{"formula": "Sr2ZnO2Br2", "sg": "I4/mmm, No. 139", "xc": "r²SCAN", "optical dielectric constant calculated with r2SCAN": 3.77}
{"formula": "LBO (lithium triborate)", "xc": "r²SCAN", "optical dielectric constant calculated with r2SCAN": 2.56}
{"formula": "K2ClF", "sg": "R-3m", "xc": "r²SCAN", "optical dielectric constant calculated with r2SCAN": 2.18}
{"formula": "bismuth selenobromide", "sg": "Pnma, No. 62", "xc": "r²SCAN", "optical dielectric constant calculated with r2SCAN": 8.57}
{"formula": "Sr2ScO3F", "sg": "P4/nmm, No. 129", "xc": "r²SCAN", "optical dielectric constant calculated with r2SCAN": 3.35}
{"formula": "orthorhombic rubidium perchlorate", "xc": "r²SCAN", "optical dielectric constant calculated with r2SCAN": 2.17}
{"formula": "strontium zinc tungstate", "sg": "C2/m, No. 12", "xc": "r²SCAN", "optical dielectric constant calculated with r2SCAN": 4.40}
{"formula": "BaSi6ON8", "sg": "Imm2, No. 44", "xc": "r²SCAN", "optical dielectric constant calculated with r2SCAN": 3.97}
{"formula": "BaZn(O2)2", "sg": "I-42d, No. 122", "xc": "r²SCAN", "optical dielectric constant calculated with r2SCAN": 3.20}
{"formula": "Cs2YbCl4", "sg": "I4/mmm", "xc": "r²SCAN", "optical dielectric constant calculated with r2SCAN": 2.86}
{"formula": "LaAuO3", "sg": "Pbcm, No. 57", "xc": "r²SCAN", "optical dielectric constant calculated with r2SCAN": 5.26}
{"formula": "Lu2HfO5", "sg": "P-1, No. 2", "xc": "r²SCAN", "optical dielectric constant calculated with r2SCAN": 4.11}
{"formula": "rubidium hexafluorotantalate", "sg": "P42/mcm, No. 132", "xc": "r²SCAN", "optical dielectric constant calculated with r2SCAN": 1.97}
{"formula": "Mg2P2O7·2H2O", "sg": "C2, No. 5", "xc": "r²SCAN", "optical dielectric constant calculated with r2SCAN": 2.54}
{"formula": "sodium lutetium tungstate", "sg": "P-3m1, No. 164", "xc": "r²SCAN", "optical dielectric constant calculated with r2SCAN": 3.00}
{"formula": "Na2ZnTiO4", "sg": "P2/c, No. 13", "xc": "r²SCAN", "optical dielectric constant calculated with r2SCAN": 4.05}
{"formula": "LuTeF", "sg": "Pnma, No. 62", "xc": "r²SCAN", "optical dielectric constant calculated with r2SCAN": 5.84}
{"formula": "barium zinc pyrophosphate", "sg": "C2, No. 5", "xc": "r²SCAN", "optical dielectric constant calculated with r2SCAN": 2.67}
{"formula": "Ca2BeP2", "sg": "Ibam, No. 72", "xc": "r²SCAN", "optical dielectric constant calculated with r2SCAN": 8.13}
{"formula": "BaCdSi2O6", "sg": "C2/c, No. 15", "xc": "r²SCAN", "optical dielectric constant calculated with r2SCAN": 3.13}
{"formula": "KAsSeS", "sg": "Cm, No. 8", "xc": "r²SCAN", "optical dielectric constant calculated with r2SCAN": 7.21}
{"formula": "NaLaSe2", "sg": "R-3m, No. 166", "xc": "r²SCAN", "optical dielectric constant calculated with r2SCAN": 5.37}
{"formula": "Ba3BiO3Br3", "sg": "R3m, No. 160", "xc": "r²SCAN", "optical dielectric constant calculated with r2SCAN": 3.42}
{"formula": "ferroelectric potassium dihydrogen phosphate", "xc": "r²SCAN", "optical dielectric constant calculated with r2SCAN": 2.28, "measured": "KH2PO4 (I-42d): electronic permittivity 2.16 (single crystal, at 500 nm, along c, square of index near 500 nm, not long-wavelength limit)"}